First-principles data

amorphous InGaZnO4 of low density (5.24 g/cm³), O atom (bonded to 2 In and 2 Zn; 2.87 Å from the defect) at an O vacancy holding one H (charge +1; as H on metal; the missing O was bonded to 2 In and 1 Zn; nearest metals In at 2.0 Å, In at 2.1 Å, Zn at 2.2 Å, Zn at 3.1 Å and Ga at 3.2 Å); LAK on r²SCAN geometries (remark: such values missed their lab check; a learned potential made the glass); quadrupole coupling C_Q of ¹⁷O: -1.74 MHz
amorphous phase of In-Ga-Zn-O with 1:3:6 cation stoichiometry, O atom (bonded to 2 In and 1 Zn; 3.19 Å from the defect) at interstitial H (charge +1; as a hydroxyl; nearest metals Ga at 2.4 Å, In at 2.6 Å, In at 2.6 Å, Zn at 2.7 Å and Zn at 2.9 Å); r2SCAN (remark: such values missed their lab check; a learned potential made the glass); quadrupole coupling C_Q of ¹⁷O: 4.76 MHz; field-gradient asymmetry η: 0.88
amorphous phase of In-Ga-Zn-O with 3:1:1 cation stoichiometry, O atom (bonded to 1 In and 2 Ga; to 2 In and 2 Ga without the defect; 2.66 Å from the defect) at an O vacancy (charge 0; the missing O was bonded to 3 In and 1 Ga; nearest metals In at 2.1 Å, In at 2.1 Å, Ga at 2.2 Å, In at 2.4 Å and In at 2.6 Å); r2SCAN (remark: such values missed their lab check; a learned potential made the glass; it may ionize in a larger cell); quadrupole coupling C_Q of ¹⁷O: 4.54 MHz; field-gradient asymmetry η: 0.73
amorphous phase of In-Ga-Zn-O with 2:2:1 cation stoichiometry, O atom (of a hydroxyl; neighbours Ga at 1.93 Å (which has 5 O), In at 2.19 Å (6 O); H at 1.001 Å; 1.0 Å from the defect) at interstitial H (charge -1; as a hydroxyl; nearest metals Ga at 2.3 Å, In at 2.5 Å, In at 2.7 Å, In at 2.9 Å and Zn at 3.2 Å); LAK on r²SCAN geometries (remark: such values missed their lab check; a learned potential made the glass; metals trap two of the electrons, and in HSE06 such forms are almost never as stable as charge +1); quadrupole coupling C_Q of ¹⁷O: 5.07 MHz; field-gradient asymmetry η: 0.57
amorphous phase of In-Ga-Zn-O with 4:1:1 cation stoichiometry, O atom (bonded to 4 In; 2.71 Å from the defect) at interstitial H (charge -1; as H on metal; nearest metals In at 1.8 Å, In at 2.0 Å, In at 2.9 Å, In at 3.0 Å and Ga at 3.0 Å); LAK on r²SCAN geometries (remark: such values missed their lab check; a learned potential made the glass; usually not the lowest form at this charge); quadrupole coupling C_Q of ¹⁷O: -1.86 MHz
amorphous phase of In-Ga-Zn-O with 3:1:2 cation stoichiometry, O atom (bonded to 2 In, 1 Ga and 1 Zn at 1.84 to 2.36 Å), defect-free, quenched sample 2; LAK on r²SCAN geometries (remark: such values missed their lab check; a learned potential made the glass); quadrupole coupling C_Q of ¹⁷O: 3.13 MHz
amorphous In-Ga-Zn oxide (In:Ga:Zn = 5:1:3), O atom (bonded to 2 In, 1 Ga and 1 Zn at 1.86 to 2.41 Å), defect-free, quenched sample 4; LAK on r²SCAN geometries (remark: such values missed their lab check; a learned potential made the glass); quadrupole coupling C_Q of ¹⁷O: -3.52 MHz
amorphous phase of In-Ga-Zn-O with 2:1:2 cation stoichiometry, O atom (bonded to 1 In, 1 Ga and 1 Zn at 1.82 to 2.15 Å), defect-free, quenched sample 4; r2SCAN (remark: such values missed their lab check; a learned potential made the glass); quadrupole coupling C_Q of ¹⁷O: 6.04 MHz; field-gradient asymmetry η: 0.18
amorphous phase of In-Ga-Zn-O with 2:1:1 cation stoichiometry, O atom (of a hydroxyl; neighbours Ga at 1.87 Å (which has 4 O), In at 2.15 Å (4 O); H at 1.007 Å; 1.01 Å from the defect) at an O vacancy holding two H (charge +2; as one H on metal and a hydroxyl; the missing O was bonded to 1 In, 1 Ga and 2 Zn; nearest metals In at 1.8 Å, Zn at 2.0 Å, Zn at 2.2 Å, Ga at 2.4 Å and Zn at 3.6 Å); HSE06 on r²SCAN geometries (remark: such values missed their lab check; a learned potential made the glass); quadrupole coupling C_Q of ¹⁷O: 6.32 MHz; field-gradient asymmetry η: 0.33
amorphous phase of In-Ga-Zn-O with 4:2:3 cation stoichiometry, O atom (bonded to 1 In, 1 Ga and 1 Zn at 1.83 to 2.02 Å), defect-free, quenched sample 2; r²SCAN with semicore states (remark: such values missed their lab check; a learned potential made the glass); quadrupole coupling C_Q of ¹⁷O: 4.90 MHz
non-crystalline Ga2O3, O atom (bonded to 3 Ga; 3.53 Å from the defect) at interstitial H (charge +1; as a hydroxyl; nearest metals Ga at 2.5 Å, Ga at 2.6 Å, Ga at 2.9 Å, Ga at 3.0 Å and Ga at 3.3 Å); r2SCAN (remark: such values missed their lab check; a learned potential made the glass); quadrupole coupling C_Q of ¹⁷O: 6.10 MHz; field-gradient asymmetry η: 0.25
non-crystalline In2O3, O atom (bonded to 4 In; 3.26 Å from the defect) (the higher in coupling of 2 such) at an O vacancy (charge +2; the missing O was bonded to 4 In; nearest metals In at 2.2 Å, In at 2.5 Å, In at 2.9 Å, In at 3.0 Å and In at 3.6 Å); LAK on r²SCAN geometries (remark: such values missed their lab check; a learned potential made the glass); quadrupole coupling C_Q of ¹⁷O: 2.91 MHz
amorphous indium-gallium oxide (1:1 In:Ga), O atom (bonded to 2 In and 1 Ga; 3.76 Å from the defect) at an O vacancy (charge +2; the missing O was bonded to 2 In and 1 Ga; nearest metals In at 2.2 Å, In at 2.4 Å, Ga at 2.8 Å, Ga at 3.1 Å and Ga at 3.4 Å); HSE06 on r²SCAN geometries (remark: such values missed their lab check; a learned potential made the glass; includes a lasting rearrangement of the glass); quadrupole coupling C_Q of ¹⁷O: 5.94 MHz